Simulation summary

Crystal; Space group; Functional; Static dielectric constant; observed
monoclinic Pb2RhF7; P2_1/c, No. 14; r²SCAN; 19; -
KZnScSe3; P21/m; r2SCAN+rVV10; 12; -
orthorhombic AgCuS (copper silver sulfide); Cmcm, No. 63; r²SCAN; 13; -
HfZrO4; P-4m2; PBEsol; 63; Hf0.5Zr0.5O2 (alloy, Pca21): static permittivity = 33.66 (at 100 kHz, 12 nm ALD ferroelectric film between TiN electrodes, annealed at 500 °C, from butterfly-shaped voltage sweep, capacitance-voltage)
tetragonal Pb5Bi2O4F8; I4/mmm, No. 139; r2SCAN+rVV10; 38; -
tetragonal BaC4O4 (barium squarate); I4/mcm, No. 140; r²SCAN; 7; -
orthorhombic PbLaO2Cl; Cmcm, No. 63; r²SCAN; 20; -
orthorhombic LaPS; Pnma, No. 62; r²SCAN; 17; -
rhombohedral RbYS2; R-3m, No. 166; r²SCAN; 11; -
monoclinic Tl2CuNbTe4; C2, No. 5; r2SCAN+rVV10; 22; -
cubic Cs2LiInF6; Fm-3m, No. 225; r²SCAN; 13; -
trigonal AgScP2S6; P-31c, No. 163; r2SCAN+D4; 10; -
rhombohedral Bi2SnSe4; R-3m, No. 166; r2SCAN+rVV10; 103; -
monoclinic Hg2SO4 (dimercury sulfate); C2, No. 5; HSE06; 11; -
tetragonal K2AlF5 (dipotassium pentafluoroaluminate); P4/mmm, No. 123; r²SCAN; 5; -
triclinic NaBiCl4 (sodium tetrachlorobismuthate); P-1, No. 2; r²SCAN; 23; -
Cs2CF6; Fm-3m; HSE06; 9; -
rhombohedral TlScSe2; R-3m, No. 166; r2SCAN+rVV10; 26; -
Li2BiInS4; C2/c; r²SCAN; 64; -
rhombohedral Li2HfWO6; R3, No. 146; r²SCAN; 36; -
NaMgF3; Pnma; r2SCAN+rVV10; 6; -
PbBeGeO4; I-4; PBEsol; 27; -
triclinic HgSbAsS4; P1, No. 1; r2SCAN+rVV10; 16; -
SnS2; R-3m; r2SCAN+rVV10; 13; SnS2 (P-3m1): static permittivity = 17.8 (in the basal plane, infrared reflectivity)